Computed values

1. Ir3Co8Ni3 in P3m1: DFT-PBE a-axis length 2.604 Å, lattice parameter c 28.60 Å
2. WPb₂(112̄0) surface in P6₂22, film thickness 10.2 Å: DFT-PBE specific surface energy -0.41 J m⁻²
3. HfZr3N4 in Cmmm: DFT-r2SCAN near-Fermi-level density of states (DOS, window half-width ≈ 0.4 eV) 0.314 states/eV per atom
4. Th₈CdCu₃ in P422: DFT-r2SCAN cell volume per atom 26.5 Å³/atom
5. BaScGeSi(010) surface in Amm2, film thickness 4.3 Å: DFT-PBE work function 3.14 eV
6. BaZrTe₆ in Amm2: DFT-r2SCAN near-Fermi-level density of states (DOS, window half-width ≈ 0.2 eV) 0.352 states/eV per atom
7. Sb2SSeTe in R3m, under -1.5% of biaxial strain in the (0001) plane: PBE+D3(BJ) a-axis length 3.997 Å, lattice parameter c 28.69 Å
8. S in P3221, As substituting for S, 1 in 27: DFT-PBEsol (remark: doubtful: it includes the strain energy of another functional's geometry) substitution energy E_sub 0.72 eV
9. Li₄OI₂, freestanding sheet: DFT-HSE06 EA 1.27 eV
10. PdSe2 in Pa-3: DFT-r2SCAN (remark: doubtful: it includes the strain energy of another functional's geometry) formation energy per atom -0.25 eV/atom
11. CaCuF₄ in I4/mcm, neutral hydrogen interstitial defect, 24-site supercell, all Δμ = 0 relative to the elemental phases: DFT (LDA) (remark: doubtful: it includes the strain energy of another functional's geometry) energy of formation -1.95 eV
12. Bi2Sb2SeTe5, sheet: PW91 EA 4.45 eV
13. AlIn₃Ga₂Sb₆ in P1: PET-OMAD-S (machine-learned potential) K0 45 GPa
14. CdSnMoO6 in P312: DFT-PBE K0 103 GPa
15. Y₃TaO₇ in Cmcm: SCAN (remark: doubtful: it includes the strain energy of another functional's geometry) formation energy per atom -3.79 eV/atom
16. ordered PbSe₀.₆₂₅S₀.₃₇₅, freestanding sheet: PET-OMAD-S (machine-learned potential) (remark: doubtful: the cell and its end members may not have kept one structure) mixing enthalpy ΔH_mix with respect to PbSe and PbS in the same 2D structure 1.673 meV atom⁻¹
17. Cd₃STe₂(100) surface in I4̄m2, film thickness 9.1 Å: DFT-PBE average nearest-neighbor distance ⟨dNN⟩ 2.679 Å, z_max − z_min of the slab's atomic positions 7.382 Å, minimum distance between any two atoms 2.513 Å
18. vulcanite (copper(II) telluride), freestanding sheet, thickness of 2 layers: PBE+D3(BJ) near-Fermi-level density of states (DOS, window half-width ≈ 0.2 eV) 0.342 states/eV per atom
19. La2FeAlO6 in R-3, (11-20) surface, 11.1 Å film: HSEsol (remark: not the ground state) computed energy band gap 3.29 eV
20. LaYGa₂O₆ in I4̄2m: LAK electron effective mass m* 0.75 m_0
21. α-tungsten disilicide(001) surface, film thickness 15.7 Å: DFT-r2SCAN near-Fermi-level density of states (DOS, window half-width ≈ 0.2 eV) 0.255 states/eV per atom
22. lautite (CuAsS): DFT-PBEsol near-Fermi-level density of states (DOS, window half-width ≈ 0.4 eV) 0.087 states/eV per atom
23. TiIrBr₆ in C2/c: DFT-r2SCAN maximum atom-resolved spin moment 0.785 μ_B
24. TiMoP in Pmn2₁: PET-OMat-S (machine-learned potential) formation energy per atom -0.83 eV/atom